First-principles data

At the r2SCAN+rVV10 level, an unsupported (100) nanosheet comprising 6 cationic layers of antipolar Pbca-Hf₀.₅Zr₀.₅O₂ (orientation given in the axes of a 10.0 × 5.2 × 5.1 Å cell, Hf planes alternating with Zr planes, 1 HF per surface, in-plane cell area 27 Å²) (remark: not checked against measurements) shows a mean metal–ligand bond distance ⟨d⟩ in metal layer 1 numbered from the surface and averaged over the two faces of 2.093 Å, a mean metal–ligand bond distance ⟨d⟩ in metal layer 2 numbered from the surface and averaged over the two faces of 2.139 Å and a mean metal–ligand bond distance ⟨d⟩ in metal layer 3 numbered from the surface and averaged over the two faces of 2.142 Å.